Computed values

| Formula | Symmetry | System | Method | Remark | Result |
|---|---|---|---|---|---|
| InGaAs2 (11-20) surface | P3m1 | 6.2 Å thick film | r2SCAN | - | electron affinity 4.3 eV |
| PdTaNbS6 | - | free-standing 2D crystal | r2SCAN | doubtful: it includes the strain energy of another functional's geometry | energy of mixing from PdNb2S6 and PdTa2S6 as such sheets -0.003 meV/atom |
| InGaSeTe | R3m | Bi substituting for Se (BiSe), at a (0001) biaxial strain of +1% (ordered structure's axes), site fraction 1/7 | SevenNet-0+D3(BJ) (machine-learned potential) | - | substitution energy 1.0 eV |
| YSc4N5 (110) surface | I4/mmm | 9.1 Å thick film | PW91 | - | calculated band gap 0.0 eV |
| silicon dioxide | - | (001)-cut slab, thickness ≈ 9 Å, S substituted for the outermost O | HSE06@PBE | - | calculated band gap 4.2 eV |
| Y2CdP2Br2 | R3m | - | PBE | - | formation energy -1.2 eV/atom |
| GeSiO4 | Cmmm | - | LDA | - | calculated widest gap near the Fermi level 2.816 eV; calculated gap between filled and empty levels 2.816 eV |
| chalcopyrite lithium selenogallate (110) surface | - | 4.2 Å thick film | r2SCAN | - | ionization potential 6.4 eV |
| iron(II) aluminate | I4_1/amd | Ag substituting for Fe (AgFe), site fraction 1/4 | PBEsol | - | net spin moment of the cell 4.012 μB; largest spin moment on one atom 3.688 μB |
| alpha-bismuth triselenide | - | free-standing 2D crystal, 3 layers thick | HSE06@PBE | - | electron affinity 5.0 eV |
| Sn4S5Se2Te | Cm | - | r²SCAN+D3(BJ)-ATM | - | calculated widest gap near the Fermi level 0.415 eV; calculated gap between filled and empty levels 0.415 eV |
| CoNi3Si8 | Pm-3m | Mn substituting for Ni, 1 in 6 | PBE | - | substitution energy 0.3 eV |
| heptascandium decachloride | C2/m | neutral interstitial H (H_i), 51-atom cell, Cl-rich growth conditions | r2SCAN | - | formation energy -1.2 eV |
| LaSO | Cmce | (110) surface, 10.9 Å film | PBE | - | ionization potential 3.7 eV |
| CsInI2 | P-3m1 | - | PBE | - | volume 52 Å³/atom |
| Si2SnGe | Pmm2 | neutral Si vacancy (next to 4 Sn), 24-atom cell | r2SCAN | - | mean outward shift of the defect site's first shell of neighbours -0.367 Å; largest shift of a host atom 0.448 Å |